[r²SCAN+rVV10] Te3Se in C2/m, (001) surface: surface energy = 0.25 J/m²